Task: estimate the PBEsol result for the (10-11) face of rhombohedral O3Sc2 in R-3c (t_film = 8.8 Å).
Answer: E_vac − E_VBM 5.68 eV

Task: estimate the PBE result for a two-dimensional structure of monoclinic MoReS4 in C2/m (2-layer slab).
Answer: calculated band gap Eg 0.00 eV

Q: What does r2SCAN give for W substituting for Sc (site 2 of 5) in ScZr in P3m1 (20% W)?
A: The density of states N(E) averaged over approximately EF ± 0.4 eV is 1.263 states/eV per atom.

Q: What does PBEsol give for orthorhombic ordered Mg0.8Zn0.2O in Immm?
A: The formation energy per atom is -2.54 eV atom⁻¹.

Q: What does GFN1-xTB (tight binding) give for orthorhombic C3TiV2 in Immm?
A: The bulk modulus K is 239 GPa.

Q: What does PBE give for V(Ag)^0 (site 3 of 4) in orthorhombic Ag6AlSn in Pmm2 (32-atom host supercell)?
A: The density of states N(E) averaged over approximately EF ± 0.4 eV is 0.307 states/eV per atom.

Task: estimate the HSE06 result for a (11-20) thin film of ordered Sc0.5Al0.5N (parent-cubic {110} orientation, thickness of about 8 Å, with replacement of the outermost aluminum by indium).
Answer: calculated band gap Eg 1.21 eV

Task: estimate the PBEsol result for the (110) surface of MnFe2Ni3 in Pmmm (4.0 Å film).
Answer: magnetic moment 1.88 μB per atom